Task: estimate the r²SCAN result for Pt2AuAl (space group No. 129).
Answer: modulus of rigidity (G) 48 GPa and modulus of elasticity 134 GPa

Task: estimate the r²SCAN result for NaCa12Sn4SbTe18 (space group No. 8).
Answer: net spin moment 0.0 Bohr magnetons per atom

Task: estimate the r²SCAN result for the neutral V_Ba defect in Ba13Au14Bi14 (space group No. 166).
Answer: change in total supercell magnetisation on introducing a vacancy 0.00 μB

Q: What does r²SCAN give for the (001) La2Si2O7 surface (space group No. 11)?
A: The E_vac − E_VBM is 7.0 eV.

Q: What does r²SCAN give for Mg2B (space group P-3m1)?
A: The E_f is -0.1 eV atom⁻¹.

Task: estimate the r²SCAN+U+rVV10 result for Cu3Si4O10(OH)2 (space group No. 15) (remark: the magnetic order is undecided).
Answer: net spin moment 0.0 Bohr magnetons per atom

Task: estimate the r²SCAN+rVV10 result for the (110) surface of Bi2S3 (space group Ia-3).
Answer: γ_surf 0.4 J/m^2

Q: What does r²SCAN give for ZnRhO3 (space group No. 12)?
A: The V/N is 11 Å³/atom.

Q: What does HSE06 give for La4Cu4O4SeS3 (space group P4mm)?
A: The theoretical bandgap is 2.9 eV.

Task: estimate the r²SCAN+rVV10 result for Pt7Au3Se20 (space group No. 12).
Answer: E_f -0.3 eV atom⁻¹

Q: What does r²SCAN give for Rh4IrCd2SiB2 (space group No. 127)?
A: The compression modulus is 230 GPa.

Q: What does r²SCAN give for Ca8Sb4H2IBr (space group No. 97)?
A: The E_f is -1.0 eV atom⁻¹.

Q: What does r²SCAN give for Ru7RhSi8 (space group Pm-3m)?
A: The theoretical bandgap is 0.0 eV.

Q: What does r²SCAN give for the (201) FeSi-type RhSi surface?
A: The electron work function is 4.9 eV.

Task: estimate the PBE0 result for Li31MnO8SCl15 (space group P4mm) (remark: the magnetic order is undecided).
Answer: net spin moment 0.1 Bohr magnetons per atom

Task: estimate the LDA result for the (001) TiGaAlGe surface (space group No. 129).
Answer: γ_surf 1.2 J/m^2

Task: estimate the G0W0 with spin-orbit coupling result for SrBi2O4 (space group No. 12).
Answer: theoretical bandgap 4.0 eV

Q: What does r²SCAN give for the (100) AcOsGe3 surface (space group No. 223) (different surface termination)?
A: The γ_surf is 1.0 J/m^2.

Q: What does r²SCAN+rVV10 give for RbReO4 (space group No. 60)?
A: The E_f is -2.0 eV atom⁻¹.
As measured, RbReO4 (I41/a) has a formation enthalpy of -1102.9 kJ/mol (298 K).

Q: What does r²SCAN+rVV10 give for NaRhSi (space group No. 129)?
A: The E_f is -0.6 eV atom⁻¹.

Q: What does r²SCAN give for the (11-23) Hf2IrPdSnAs surface (space group No. 160) (remark: may be polar)?
A: The γ_surf is 1.9 J/m^2.

Q: What does r²SCAN+rVV10 give for PbS (space group No. 15)?
A: The net spin moment is 0.0 Bohr magnetons per atom.

Task: estimate the HSE06 result for ordered Ga0.5Al0.5As (space group No. 29).
Answer: theoretical lowest direct bandgap 2.05 eV and theoretical E_g (with SOC) 1.92 eV

Task: estimate the LDA result for K2Hf4Zr2C3O6 (space group No. 12) (compare: mixture).
Answer: DFT-LDA bandgap E_g 0.00 eV